First-principles data

Q: What does PBEsol give for the band of the umbrella of SiH3 bonded to Si (mixed with the umbrella of SiH3 bonded to Ge; one mode per cell) at the reacting site after the step Si2H6(g) → SiH3* + SiH3* (at the two atoms of one dimer (bare Si and bare Ge)) on Si(001)-(2×1):H surface (termination intact outside the sites involved) (computational cell 2.4 nm² in area) (remark: the product may have lower forms)?
A: The harmonic frequency is 814 cm⁻¹.

Q: What does r2SCAN+rVV10 give for a gain peak (mostly the symmetric C-H stretch of CH3 bonded to N) in the infrared difference spectrum (after less before, reacting groups only, field normal to the surface, 20 cm-1 line width) of the step N-H* + Hf(NEtMe)4 → N-Hf(NEtMe)3* + HNEtMe on alpha-cristobalite SiO$_{2}$ (101) surface carrying 4.9 × 10¹⁴ NH$_{2}$/cm² (computational cell 1.6 nm² in area) (remark: such values missed their lab check in r2SCAN+rVV10; one of several forms of this termination; the product may have lower forms)?
A: The harmonic frequency is 2923 cm⁻¹.